DFT results

Calculations on V_Si near the Al₂O₃/Si(001) interface (8.6 Å into the Si from interface 2, the lower (001) face of Si against Al2O3, at a site bonded to 4 Si) with HSE06 (remark: one site in one model) yield a net spin moment of the cell at charge -3 of 1 μB, a shortest Si–Si internuclear distance across the vacancy with defect charge q = -3 of 3.17 Å and a largest atomic Hirshfeld spin population, on Si, charge state -3 of 0.24 μB.
Calculations on one Br atom on free-standing monolayer h-BN with a four-atom hole (one N and its three neighbours) whose 6 rim atoms each carry one H (at its deepest site) with RPBE-D3(0) on r2SCAN+rVV10 geometries yield a total spin magnetic moment of 1 μB.
Calculations on H_i in the interfacial region of Al₂O₃ on Ge(001) (0.9 Å into the amorphous Al2O3 from interface 1, the upper (001) face of Ge against Al2O3, bonded to 1 O at charge +1, bonded to 1 O at charge -1) with HSE06 (remark: one site in one model; the H stays a proton, with its electrons on the stack's own atoms) yield a net spin moment of the cell at charge 0 of 1 μB, a distance from the H atom to its nearest bonded neighbor, O, in the 0 charge state of 1.046 Å, an IAO partial charge on H (charge state 0) of 0.38 e and a largest atomic Hirshfeld spin population, on Ge, charge state 0 of 0.44 μB.
Calculations on N on O's site with added H near the interface of amorphous HfO2 on amorphous InGa3Zn2O8 (2.3 Å into the amorphous InGa3Zn2O8 from interface 1) with HSE06 (remark: one site in one model) yield a net spin moment of the cell at charge +2 of 0.00 μB.